crystal & symmetry & case & expt. & method & remark & result \\
\hline
SnZr2Hf3 & Pmm2 & Pb_Sn center, 25% Pb-doped & - & DFT (PBEsol) & - & lattice constant a 3.184 Å; lattice constant b 15.21 Å; lattice constant c 5.398 Å; mean distance from the doped site to its 12 nearest neighbours 3.149 Å; change in volume per atom 0.503 % \\
TiTaGe2 & Amm2 & - & - & DFT (PBE) & - & lattice constant a 8.488 Å; lattice constant b 3.032 Å; lattice constant c 5.192 Å; density 9.299 g/cm³; mean distance to the nearest neighbour 2.730 Å; shortest distance between two atoms 2.716 Å \\
Al5Mo3 & Pmmm & Nb_Mo center (next to 8 Al and 4 Mo), 8.33% Nb-doped & - & DFT (PBEsol) & - & lattice constant a 3.581 Å; lattice constant b 4.141 Å; lattice constant c 8.088 Å; mean distance from the doped site to its 12 nearest neighbours 2.820 Å; change in volume per atom 0.619 % \\
Ag2AuPd & Pmm2 & - & - & DFT (PBEsol) & - & lattice constant a 2.832 Å; lattice constant b 4.682 Å; lattice constant c 4.860 Å \\
Ga4InAlN6 & Cmm2 & - & - & rVV10 & doubtful & lattice constant a 3.800 Å; lattice constant b 14.02 Å; mean distance from Al to its 3 nearest neighbours 1.911 Å \\
Ni3PtSi4 & Pm & - & - & DFT (PBEsol) & - & lattice constant a 5.213 Å; lattice constant b 3.417 Å; lattice constant c 5.660 Å \\
ordered Hf0.5Zr0.5O2 & I-4m2 & - & - & DFT (PBEsol) & - & lattice constant a 3.991 Å; lattice constant c 10.59 Å; density 6.570 g/cm³; mean distance to the nearest neighbour 2.060 Å; shortest distance between two atoms 2.057 Å \\
ordered Hf0.5Ti0.5Si & Cm & Ge_Si center (site 5 of 6), 6.25% Ge-doped & - & DFT (PBEsol) & - & lattice constant a 13.35 Å; lattice constant b 7.388 Å; lattice constant c 5.105 Å; mean distance from the doped site to its 9 nearest neighbours 2.647 Å; change in volume per atom 0.420 % \\
LaSi & Cmcm & Zr substituting for La (15-fold site), 6.25% Zr & - & DFT (PBE) & - & lattice constant a 4.518 Å; lattice constant b 13.48 Å; lattice constant c 6.597 Å; mean distance from the doped site to its 15 nearest neighbours 3.384 Å; change in volume per atom -1.980 % \\
Al7AsSb6 & R3m & Zn_Al center (site 1 of 7), 14.3% Zn-doped & - & DFT (r2SCAN) & - & lattice constant a 4.284 Å; lattice constant c 74.94 Å; mean distance from the doped site to its 4 nearest neighbours 2.658 Å; change in volume per atom -0.775 % \\
Ni2Y & Fd-3m & Co_Ni center, 1 out of 16 & - & DFT (PBE) & - & lattice constant a 7.182 Å; mean distance from the doped site to its 6 nearest neighbours 2.527 Å; change in volume per atom -0.250 % \\
TaSi2 & Fddd & - & TaSi2 (P6222): density 9.2 g/cm³ & DFT (PBE) & - & lattice constant a 4.801 Å; lattice constant b 8.535 Å; lattice constant c 8.661 Å; density 8.876 g/cm³; mean distance to the nearest neighbour 2.548 Å; shortest distance between two atoms 2.514 Å \\
Al3Pt2 & P-3m1 & Cd_Al center (6-fold site), 1 out of 18 & - & DFT (PBE) & - & lattice constant a 4.263 Å; lattice constant c 5.260 Å; mean distance from the doped site to its 6 nearest neighbours 2.728 Å; change in volume per atom 1.687 % \\
HfMoC & P3m1 & N substituting for C, 1 in 9 & - & DFT (PBE) & - & lattice constant a 3.135 Å; lattice constant c 4.988 Å; mean distance from the doped site to its 6 nearest neighbours 2.197 Å; change in volume per atom -0.255 % \\
Hf2Ti3CN4 & R-3m & Nb substituting for Ti (site 2 of 2), 1 in 12 & - & DFT (r2SCAN) & - & lattice constant a 3.118 Å; lattice constant c 37.74 Å; mean distance from the doped site to its 6 nearest neighbours 2.203 Å; change in volume per atom 0.589 % \\
FeMnBi2O6 & R3 & - & - & DFT (PBEsol) & - & lattice constant a 5.492 Å; lattice constant c 13.42 Å; density 8.880 g/cm³; mean distance to the nearest neighbour 2.022 Å; mean distance from Bi to its 6 nearest neighbours 2.403 Å \\